Computed values

the reaction CH2CH* → CH2C* + H* on Al/Sc-terminated Al3Sc(111) was studied in rev-vdW-DF2 (remark: this method missed its lab check), where its activation barrier from the adsorbed reactant equals 1.03 eV. Within rev-vdW-DF2, an adlayer of NbCp on Si-terminated NbSi2(10-12) (simulation cell of 2.05 nm² in the surface plane) (remark: not checked against measurements) is found to have a mean formation energy per adsorbate (0.5 per nm², against Nb(s), CH4(g) and H2(g)) of 3.26 eV, a mean formation energy per adsorbate (1.0 per nm², against Nb(s), CH4(g) and H2(g)) of 3.27 eV, a mean formation energy per adsorbate (1.5 per nm², against Nb(s), CH4(g) and H2(g)) of 3.39 eV and a mean formation energy per adsorbate (3.9 per nm², against Nb(s), CH4(g) and H2(g)) of 4.12 eV. the aqueous cleavage of the Ge-O bond of GeH3-OH by H2O2 (keeping its O-O bond) (3 further explicit waters, etchant at 1 mol/L, associative path) was studied in ωB97M-V/C-PCM//B3LYP-D4 (remark: this method missed its lab check), where its Gibbs energy of the reactant complex relative to the separated reactants (25 °C) equals 19.4 kJ/mol, its Gibbs energy of the first transition state relative to the separated reactants (Ge-O forms and 4 H transfers, 25 °C) equals 94.6 kJ/mol, its Gibbs energy of the intermediate relative to the separated reactants (adduct, 25 °C) equals 21.2 kJ/mol and its Gibbs energy of the product complex relative to the separated reactants (25 °C) equals 24.3 kJ/mol. Within LDA, ZrO2 (Pca2₁) doped with Ce at 6.25% of the cation sublattice (σ = 0, single SQS configuration, Zr30Ce2O64) is found to have a lattice constant a of 5.229 Å, a lattice constant b of 5.043 Å and a lattice constant c of 5.059 Å. H2O adsorbed on a full inhibitor layer of aniline (bound by aniline + OH* → C6H6N* + H2O; 3.9 per nm²) on a-Ta2O5 slab with 4.7 surface OH per nm² (1.27 nm² surface unit cell, gas-phase pressure of 10 Pa) was studied in transition-state theory on ωB97M-V//r2SCAN+rVV10 (remark: r2SCAN+rVV10 missed its lab check on layers' densities and losses; one patch of a glass that a learned potential made; the slab has a lower form), where its log10 of the equilibrium fractional coverage by the intact molecule, ignoring reactions (250 °C) equals -4.1. Within harmonic transition-state theory on RPBE//rev-vdW-DF2, chlorine transfer from adsorbed SiCl2N(C(CH3)(NCH3))(CH3) to the Ni-terminated δ-Ni2Si(100) surface (b < a < c cell) leaving adsorbed SiClN(C(CH3)(NCH3))(CH3) is found to have a log10 of the forward rate constant in s⁻¹ (200 °C) of 4.2, a log10 of the forward rate constant in s⁻¹ (300 °C) of 5.5, a log10 of the forward rate constant in s⁻¹ (400 °C) of 6.5 and a log10 of the backward rate constant in s⁻¹ (300 °C, per site at unit coverages) of 2.3. Within TASK on r2SCAN geometries, the shifted antiphase boundary on (110) in CdS in F-43m (after sliding sideways from the ideal structure, repeated every 30 Å) (remark: not checked against measurements; a shift away from the gap comes only from the repetition) is found to have a calculated band gap narrowing of 0.068 eV, a valence band edge relative to the perfect crystal's of 0.116 eV and a conduction band edge relative to the perfect crystal's of 0.048 eV. Within r2SCAN, interstitial Zn in amorphous Si3N4 (0 charge state, average over supercells) (remark: a learned potential made the glass; the guest binds to a flaw of the glass in some cells) is found to have a Bader charge of Zn (at the start of migration) of 0.90 e, a net spin moment (at the start of migration) of 0 μB, a distance from Zn to its nearest atom (at the start of migration) of 1.95 Å and a strain energy of the glass (at the start of migration) of 3.50 eV. a 4 ML MoSe2 film with an AbA-CaC-AbA-BcB stacking pattern (stacking listed bottom to top, anions in uppercase) was studied in HSE06 on r2SCAN+rVV10 geometries (remark: not checked against measurements), where its valence band maximum relative to the vacuum above (at Γ) equals -5.500 eV, its share of the valence band maximum on layer 1 from the bottom equals 7 %, its share of the valence band maximum on layer 2 from the bottom equals 31 %, its share of the valence band maximum on layer 3 from the bottom equals 46 %, its share of the valence band maximum on layer 4 from the bottom equals 16 % and its conduction band minimum relative to the vacuum above (at 0.56 of the way from Γ to K) equals -3.952 eV. The reaction Ru(tmm)(CO)3 → Ru(tmm)(CO)2* + CO (Ru(tmm)(CO)3 = tricarbonyl(trimethylenemethane)ruthenium) at a full inhibitor layer of aniline (bound by aniline → C6H6N* + H*; 1.4 per nm²), less one molecule per cell, on dried a-SiO2 with strained, exposed Si sites and 1.4 free OH/nm² (lateral cell area: 1.45 nm²) was studied in r2SCAN+rVV10 (remark: an unconfirmed saddle; one patch of a glass that a learned potential made; the slab has a lower form), where its reacting Ru-O distance at the transition state equals 2.58 Å and its reacting Ru-C distance at the transition state equals 2.60 Å. Within r2SCAN+rVV10, Mn adatom on free-standing single-layer hexagonal BN with an SW defect (at its adsorption site for approach from above) (remark: this method missed its lab check; the atom heals the defect) is found to have a height above the sheet's mid-plane of 1.98 Å. the gas-phase dissociative ionization e⁻ + CuCp(PMe3) → CuCp⁺ + PMe3 + 2 e⁻ was studied in ωB97M-V//ωB97X-D3(BJ) (remark: not checked against measurements), where its thermochemical threshold energy at 0 K equals 9.64 eV. Within optB88-vdW//r2SCAN+rVV10, the reaction Si-H* + PH3 → Si-PH2* + H2 on hydrogen-passivated Si0.5Ge0.5(100)-(2×1) surface with a single H on every dimer atom (lateral cell area: 1.22 nm²) (remark: not checked against measurements; one random arrangement of the alloy) is found to have a reaction energy (from the separated reactants to the adsorbed products) of -0.39 eV, a reaction energy (from the separated reactants to the separated products) of -0.34 eV and a desorption energy of the gaseous product of 0.05 eV. Within a collision-limit estimate on CCSD(T)//PBE0-D3(BJ), the gas-phase reaction Sn(tBu)(NMe2)3 → Sn(tBu)(NMe2)2 + NMe2 (remark: not checked against measurements) is found to have a log10 of an upper bound on the high-pressure rate constant in s⁻¹ (200 °C) of -7.1, a log10 of an upper bound on the high-pressure rate constant in s⁻¹ (300 °C) of -2.3 and a log10 of an upper bound on the high-pressure rate constant in s⁻¹ (400 °C) of 1.1. Within r2SCAN+rVV10//rev-vdW-DF2, the Zn(C2H5)(acac) surface species on the (110) facet of Mo (acac: acetylacetonate) (remark: the same calculation in rev-vdW-DF2 missed its lab check on binding energies; some starts fell apart, so it may be short-lived) is found to have a harmonic free energy of adsorption at 10 Pa (200 °C) of -2.50 eV, a harmonic free energy of adsorption at 10 Pa (300 °C) of -2.17 eV and a harmonic free energy of adsorption at 10 Pa (400 °C) of -1.85 eV. La-substituted rutile TiO2 (8-f.u. supercell, 2 La_Ti, 1 oxygen vacancy) (lowest-energy ordering identified, epitaxial (001) film strained biaxially by -2%, P1, parent rutile axes with a ≤ b, single-domain state at T = 0 K, strain held fixed) was studied in r2SCAN+rVV10 with PBEsol's Born charges and ε∞ (remark: this method missed its lab check; the rutile cell is partly reconstructed; undoped rutile TiO2 comes out much too soft), where its mean static permittivity equals 22.4, its static permittivity normal to the film equals 25.8, its static permittivity along a equals 20.4, its static permittivity along b equals 20.8 and its static permittivity along c equals 26.0. A Ga atom (bonded to 4 O; 3.87 Å from the defect) at an O vacancy (charge 0; the missing O was bonded to 1 Ga and 2 Zn; nearest metals Ga at 1.5 Å, Zn at 1.7 Å, Zn at 2.8 Å, In at 3.1 Å and Ga at 3.6 Å) in reduced-density amorphous InGaZnO4 (ρ = 4.75 g cm⁻³) was studied in LAK on r2SCAN geometries (remark: such values missed their lab check; a learned potential made the glass), where its quadrupole coupling C_Q of ⁷¹Ga equals -9.2 MHz. Within r2SCAN, interstitial V in amorphous Ta4N5 (initial guess: largest voids, structure relaxed, mean across sites) (remark: a learned potential made the glass) is found to have a Bader charge of V (at the easiest hop's saddle) of 1.20 e, a Bader volume of V (at the easiest hop's saddle) of 11.0 Å³, a magnetic moment of V (at the easiest hop's saddle) of 1.30 μB and a distance from V to its nearest atom (at the easiest hop's saddle) of 1.95 Å. A nearest-neighbor Sn_Zn–V_Zn pair in ZnO (charge +2, spin 1, about Cs symmetry, nucleus: Sn with 5 O at 1.93 to 2.33 Å, part of the defect, 4.42 Å from the atom with the most spin) was studied in r2SCAN on HSE06 geometries, where its net spin on the atom (in its Voronoi cell) equals -0.001 electrons. Within r2SCAN-D4//PBE0-D3(BJ), the gas-phase reaction HfBr4 → HfBr3 + Br (remark: not checked against measurements) is found to have a bond dissociation enthalpy at 298 K of 435.8 kJ/mol. A surface Cu atom (bonded to 9 Cu, and to Ga of the adsorbate; level with the adsorbate-free surface's top heavy atom; one of 3 alike) beside reacted GaCl3 (split into ClGa (on Cu) and 2 × Cl (on Cu)) on bare Cu(111) surface (at a coverage of 1.14/nm²) was studied in r2SCAN on r2SCAN+rVV10 geometries (remark: other products may be lower), where its Bader charge of Cu (ground state) equals -0.09 e, its Bader charge of Cu (with the core hole, counting its charge) equals 0.41 e and its range of the initial-state Cu 2p3/2 shifts over the like atoms (highest less lowest) equals 0.14 eV. A Si_Al center in AlN (lowest-energy configuration for each charge state) was studied in DD-r2SCAN (remark: not checked against measurements), where its lowest principal value of the elastic dipole (positive if it expands the crystal) (charge -1, Fermi level at the valence band top) equals 1.1 eV, its middle principal value of the elastic dipole (positive if it expands the crystal) (charge -1, Fermi level at the valence band top) equals 3.7 eV and its highest principal value of the elastic dipole (positive if it expands the crystal) (charge -1, Fermi level at the valence band top) equals 9.1 eV. Within HSE06 on r2SCAN geometries, an O atom (bonded to 1 Ga and 3 Zn at 1.86 to 2.03 Å) in non-crystalline In–Ga–Zn oxide with [In]:[Ga]:[Zn] = 1:1:4 (no defects, quench #3) (remark: such values missed their lab check; a learned potential made the glass) is found to have a quadrupole coupling C_Q of ¹⁷O of -2.77 MHz. Within B2GP-PLYP-D3(BJ)//ωB97X-D3(BJ), the vapor-phase elimination of atomic I from TaCl2I to give TaCl2 (remark: not checked against measurements; a ground state's spin is unsure) is found to have a bond dissociation energy at 0 K of 3.43 eV.